First-principles data

compound	case	theory	remark	C 1s core-level shift relative to C bonded to 3 H and one N in gas-phase Hf(NEtMe)4 [eV]
α-cristobalite SiO2(101) with 4.9 single silanols per nm²	C atom (in C6H16HfN2; bonded to 3 H and N; one of 2 alike) of the adsorbed product of the step O-Hf(NEtMe)3* + H → O-Hf(NEtMe)2* + HNEtMe (earlier: Hf(NEtMe)4 binds at O-H and loses NEtMe as HNEtMe), coverage 0.61 per nm²	HSE06 ΔSCF on r2SCAN+rVV10 geometries	not checked against measurements; the product may have lower forms	0.13